1. K2AuSbCl6 (No. 1): HSE06 calculated least direct gap 3.95 eV, calculated band gap with spin-orbit coupling 3.64 eV, calculated least direct gap with spin-orbit coupling 3.85 eV
2. Sr3YFe2O9 (strontium yttrium iron oxide) (No. 164): r2SCAN+U (remark: metallic, and in good metals electrons carry most of the heat) bulk over shear modulus 1.89, longitudinal sound speed 6.52 km/s, transverse sound speed 3.63 km/s, mean sound speed 4.04 km/s, Debye temperature 517 K, minimum lattice thermal conductivity 1.4 W/(m K)